Computed values

formula  space group  functional  speed of sound (longitudinal, polycrystalline) [km/s]  aggregate shear-wave velocity VS [km/s]  θD^el [K]
Bi1 La6 Se8  No. 225  PET-OMat-S (machine-learned potential)  3.770  2.103  224.3